DFT results

| crystal | system | theory | remark | log10(k/s⁻¹) from the adsorbed state at 250 °C |
|---|---|---|---|---|
| W(110) (clean surface) | reaction [C7H5O]* + Hf(NMe2)4 → NMe2* + [C7H5O]Hf(NMe2)3* (Hf(NMe2)4 = tetrakis(dimethylamido)hafnium) at a full inhibitor layer of benzaldehyde (bound by benzaldehyde → C7H5O* + ½ H2; 2.0 per nm²), 1.48 nm² cell, gas at 10 Pa | transition-state theory on rev-vdW-DF2//r2SCAN+rVV10 | not checked against measurements; an unconfirmed saddle; with estimated vibrations | 3.6 |